Simulation summary

strained cells' stresses (r2SCAN) run on Cu2AuVSe4 (space group P-42m), temperature: 600, bands: hse06, carriers: holes, doping: 19 finished: AMSET input longitudinal modulus = 65 GPa
strained cells' stresses (r2SCAN) run on La3BiO7 (space group Cmcm) finished: AMSET input longitudinal modulus = 222 GPa
strained cells' stresses (r2SCAN+rVV10) run on CaPb4Te5 (space group I4/m), temperature: 600, bands: hse06, carriers: holes, doping: 19 finished: AMSET input longitudinal modulus = 79 GPa
strained cells' stresses (r2SCAN) run on NbCoSn (space group F-43m), temperature: 300, bands: hse06, carriers: holes, doping: 19 finished: AMSET input longitudinal modulus = 283 GPa
strained cells' stresses (r2SCAN+rVV10) run on LaCuTeSe (space group P21/c) finished: AMSET input longitudinal modulus = 104 GPa
strained cells' stresses (r2SCAN+rVV10) run on Ga4SnSb2Te (space group I-42m) finished: AMSET input longitudinal modulus = 92 GPa
strained cells' stresses (r2SCAN) run on chalcopyrite CuBSe2, temperature: 900, bands: hse06, carriers: electrons, doping: 19 finished: AMSET input longitudinal modulus = 170 GPa
strained cells' stresses (r2SCAN) run on Sr2HgSn (space group Fm-3m), temperature: 600, bands: hse06, carriers: holes, doping: 19 finished: AMSET input longitudinal modulus = 67 GPa
strained cells' stresses (r2SCAN) run on SiTe2 (space group P21/c), temperature: 900, bands: hse06, carriers: electrons, doping: 19 finished: AMSET input longitudinal modulus = 17 GPa
strained cells' stresses (r2SCAN+rVV10) run on Ga2Te5 (space group I4/m), temperature: 600, bands: hse06, carriers: electrons, doping: 19 finished: AMSET input longitudinal modulus = 52 GPa
strained cells' stresses (r2SCAN+rVV10) run on InGeTe3 (space group P-31m) finished: AMSET input longitudinal modulus = 46 GPa
strained cells' stresses (r2SCAN) run on AgGaO2 (space group Pna21) finished: AMSET input longitudinal modulus = 133 GPa
strained cells' stresses (r2SCAN+rVV10) run on pyrite-type ZnSe2, temperature: 600, bands: hse06, carriers: electrons, doping: 19 finished: AMSET input longitudinal modulus = 115 GPa
strained cells' stresses (r2SCAN) run on Sn5TeS4 (space group Cmc21) finished: AMSET input longitudinal modulus = 40 GPa
strained cells' stresses (r2SCAN+rVV10) run on LuSc5Au6Sb8 (space group I-4), temperature: 600, bands: hse06, carriers: electrons, doping: 19 finished: AMSET input longitudinal modulus = 147 GPa
strained cells' stresses (r2SCAN) run on Cu3Au3Nb2Se8 (space group P222) finished: AMSET input longitudinal modulus = 64 GPa